First-principles data

* Si–O bond scission in Si(CH$_{3}$)(OH)$_{2}$–OSiH$_{3}$ (low-k SiCOH cluster model) by HF together with H$_{3}$O⁺ in water, with 3 extra water molecules treated explicitly, 1 mol L⁻¹ preassembled etchant, via an associative pathway: PBE0-D3(BJ)/SMD//B3LYP-D4 (remark: this method missed its lab check; the change with temperature is unreliable) per-bond log10 TST rate (rate in s⁻¹) for 1 M preassociated etchant at T = 80 °C 1.7
* Ti–O bond cleavage in Ti(OH)$_{2}$F-OTi(OH)$_{3}$ (a cluster model of TiO$_{2}$) by H$_{3}$PO$_{4}$ in aqueous solution, with 3 extra explicit water molecules and 1 M etchant, route where the new group first attaches to the metal: ωB97M-V/C-PCM//B3LYP-D4 (remark: this method missed its lab check; the change with temperature is unreliable; rough, as its top isn't a saddle; the metal has fewer neighbors than in many solids, so may react far more easily than its film; the metal may hold too few waters; ωB97M-V's barriers on metals are below measured ones; forms with a further bridge, which can be much lower, were left out) log10 of the pseudo-first-order Eyring rate constant per bond in s⁻¹ at 80 °C and 1 mol/L etchant 3.7, log10 of the pseudo-first-order Eyring rate constant per bond in s⁻¹ at 160 °C and 1 mol/L etchant 5.4
* aqueous acid attack by H$_{3}$O⁺ on cluster-modeled low-k organosilicate (Si(OSiH$_{3}$)(OH)$_{2}$-CH$_{3}$) with hydrolytic Si-C bond rupture, 3 extra explicit H2O, [etchant] = 1 M, dissociative mechanism: r2SCAN-D4/SMD//B3LYP-D4 (remark: this method missed its lab check; the change with temperature is unreliable; probably too high, as the hydronium must stay beside the bond) log10 of the pseudo-first-order Eyring rate constant per bond in s⁻¹ at 80 °C and 1 mol/L etchant -12.5, log10 of the pseudo-first-order Eyring rate constant per bond in s⁻¹ at 160 °C and 1 mol/L etchant -9.6
* rupture of the Ge–Si linkage of GeH$_{2}$(SiH$_{3}$)-SiH$_{3}$ (a molecular model of SiGe) on attack by HF together with CH3COOH in water, 3 additional explicit water molecules, 1 M preassociated etchant, direct pathway without adduct formation: ωB97M-V/C-PCM//B3LYP-D4 (remark: this method missed its lab check; the change with temperature is unreliable; ωB97M-V's barriers for Ge and SiGe are far above those from measured etch rates) per-bond log10 TST rate (rate in s⁻¹) for 1 M preassociated etchant at T = 80 °C -15.3
* HF$_{2}$⁻-induced splitting of the Si–N bond of the water-solvated silicon nitride cluster Si(NH$_{2}$)$_{2}$F-NHSiH$_{3}$, 3 extra explicit H2O, [etchant] = 1 M, associative pathway: ωB97M-V/C-PCM//B3LYP-D4 (remark: this method missed its lab check; the change with temperature is unreliable; probably overstates the barrier, as another protonated group would leave first; another path, with a much lower barrier, may be taken instead; ωB97M-V's Si-N barriers are far below those from measured etch rates) log10 of the pseudo-first-order Eyring rate constant per bond in s⁻¹ at 80 °C and 1 mol/L etchant 3.5
* reaction of the F⁻ anion with Ge(OH)$_{3}$–OGeH$_{3}$ (model compound for GeO$_{2}$) that cleaves the Ge–O linkage in water, 3 extra explicit H2O, [etchant] = 1 M, associative pathway: r2SCAN-D4/SMD//B3LYP-D4 (remark: this method missed its lab check; the change with temperature is unreliable) log10 of the pseudo-first-order Eyring rate constant per bond in s⁻¹ at 80 °C and 1 mol/L etchant 2.2
* oxidation of the Si-Si linkage in Si(OH)$_{3}$-SiH$_{3}$ (a molecular model of silicon) in aqueous media with Cl$_{2}$ as the oxidant, 3 additional explicit water molecules, 1 M etchant, single-step oxidation: LC-ωPBE-D3(BJ)/SMD//B3LYP-D4 (remark: this method missed its lab check; the change with temperature is unreliable) log10 of the pseudo-first-order Eyring rate constant per bond in s⁻¹ at 80 °C and 1 mol/L etchant -3.2
* Si–N bond-breaking reaction between HF and SiF$_{3}$-NHSiH$_{3}$ (silicon nitride in the cluster approximation) under aqueous conditions, 3 extra explicit H2O, [etchant] = 1 M, associative pathway: r2SCAN-D4/SMD//B3LYP-D4 (remark: this method missed its lab check; the change with temperature is unreliable; ωB97M-V's Si-N barriers are far below those from measured etch rates) log10 of the pseudo-first-order Eyring rate constant per bond in s⁻¹ at 80 °C and 1 mol/L etchant 6.9
* aqueous cleavage of the Ti-N bond of Ti(OH)3-NHTi(OH)3 (a cluster model of the oxidised surface of a nitride of Ti) by water (helped by NH3), 3 extra explicit H2O, [etchant] = 1 M, hydrolysis pathway: LC-ωPBE-D3(BJ)/SMD//B3LYP-D4 (remark: this method missed its lab check; the change with temperature is unreliable; the metal has fewer neighbors than in many solids, so may react far more easily than its film; the metal may hold too few waters; ωB97M-V's barriers on metals are below measured ones; forms with a further bridge, which can be much lower, were left out) log10 of the pseudo-first-order Eyring rate constant per bond in s⁻¹ at 80 °C and 1 mol/L etchant 7.9
* the aqueous cleavage of the Si-O bond of Si(OH)3-OH by HF2⁻, 3 further explicit waters, etchant at 1 mol/L, associative path: DLPNO-CCSD(T)/CBS//B3LYP-D4 plus ωB97M-V/SMD solvation (remark: this method missed its lab check; the change with temperature is unreliable) log10 of the pseudo-first-order Eyring rate constant per bond in s⁻¹ at 80 °C and 1 mol/L etchant 2.8
* the aqueous cleavage of the Si-O bond of Si(OSiH3)F2-OSiH3 (a cluster model of SiO2) by water (helped by NH4⁺), 3 further explicit waters, etchant at 1 mol/L, associative path: ωB97M-V/C-PCM//B3LYP-D4 (remark: this method missed its lab check; the change with temperature is unreliable) log10 of the pseudo-first-order Eyring rate constant per bond in s⁻¹ at 80 °C and 1 mol/L etchant 2.0
* oxidation of the In–As bond in the InAs cluster model InCl$_{2}$(H$_{2}$O)-AsH$_{2}$ by H$_{2}$O$_{2}$ in aqueous solution, 3 additional explicit water molecules, 1 M etchant, stepwise oxidation: r2SCAN-D4/SMD//B3LYP-D4 (remark: this method missed its lab check; the change with temperature is unreliable; B3LYP-D4 and ωB97M-V disagree, so the saddle may be misplaced; the metal has fewer neighbors than in many solids, so may react far more easily than its film; the metal may hold too few waters; ωB97M-V's barriers on metals are below measured ones) log10 of the pseudo-first-order Eyring rate constant per bond in s⁻¹ at 80 °C and 1 mol/L etchant 3.1
* Si–O bond cleavage in Si(OH)$_{3}$-OSiH$_{3}$ (a cluster model of SiO$_{2}$) by HF in aqueous solution, 6 extra explicit H2O, [etchant] = 1 M, associative pathway: PBE0-D3(BJ)/SMD//B3LYP-D4 (remark: this method missed its lab check; the change with temperature is unreliable) log10 of the pseudo-first-order Eyring rate constant per bond in s⁻¹ at 80 °C and 1 mol/L etchant 2.2
* aqueous reaction Ge(OH)$_{3}$-OH + H$_{3}$PO$_{4}$ (Ge-O bond cleavage), 3 extra explicit H2O, [etchant] = 1 M, associative pathway: r2SCAN-D4/SMD//B3LYP-D4 (remark: this method missed its lab check; the change with temperature is unreliable) log10 of the pseudo-first-order Eyring rate constant per bond in s⁻¹ at 80 °C and 1 mol/L etchant 7.7, log10 of the pseudo-first-order Eyring rate constant per bond in s⁻¹ at 160 °C and 1 mol/L etchant 6.6
* cleavage of the Ge-H bond in GeH(GeH$_{3}$)$_{2}$-H (Ge cluster model) by aqueous NH$_{2}$O⁻, microsolvated by 3 additional H2O, c(etchant) = 1 mol/L, direct path without an adduct: ωB97M-V/C-PCM//B3LYP-D4 (remark: this method missed its lab check; the change with temperature is unreliable; ωB97M-V's barriers for Ge and SiGe are far above those from measured etch rates) log10 of the pseudo-first-order Eyring rate constant per bond in s⁻¹ at 80 °C and 1 mol/L etchant -6.2
* the aqueous oxidation of the Ge-H bond of GeH(SiH3)2-H (a cluster model of SiGe) by peracetic acid, 3 further explicit waters, etchant at 1 mol/L, one-step oxidation: LC-ωPBE-D3(BJ)/SMD//B3LYP-D4 (remark: this method missed its lab check; the change with temperature is unreliable; B3LYP-D4 and ωB97M-V disagree, so the saddle may be misplaced; ωB97M-V's barriers for Ge and SiGe are far above those from measured etch rates) log10 of the pseudo-first-order Eyring rate constant per bond in s⁻¹ at 80 °C and 1 mol/L etchant -10.9